Computed values

orthorhombic AlCo2Y2 (Immm) / r²SCAN / elastic shear modulus 36 GPa / Young's modulus E 94 GPa
HfZr3C4 (Pm-3m), dilute Nb solute / r²SCAN / solution energy of Nb -1.56 eV / ΔH_sol(Nb) at saturation -0.09 eV / change in crystal volume on incorporating a single niobium impurity -4.3 Å³
NiAs-type CuSn (P63/mmc) / r²SCAN / E_form of the lowest-energy stoichiometric antisite pair 2.06 eV
tetragonal HgMgP4Sn2 (211) surface (I-4) / r2SCAN+rVV10 / surface formation energy 0.80 J/m2
trigonal Cu2PbS4Si (P3_221) / PBEsol / calculated lowest direct bandgap 1.54 eV
Ba3SrLa8F32 (Cm), no spin / PBE0 / density ρ 5.22 g/cm^3
orthorhombic AuCaIn (Pnma), V_Au^{×} defect, gold chemical potential at its upper limit / r²SCAN / energy of formation 1.75 eV
monoclinic GeSe3Si (C2/m) / rev-vdW-DF2 / density ρ 4.49 g/cm^3 / ΔE vs. competing phases 48 meV atom⁻¹
D019 Ti3In (P63/mmc), (10-10) surface / r²SCAN / surface formation energy 1.80 J/m2
CuSbF6 (Fm-3m) / HSE06 / magnetization M 0.00 Bohr magnetons per atom
orthorhombic Ba2CdO3 (Immm) / r²SCAN / cell volume per atom 18.8 Å³ per atom
tetragonal AuBr5Cs2 (I4mm) / r2SCAN+rVV10 / elastic shear modulus 6 GPa / Young's modulus E 15 GPa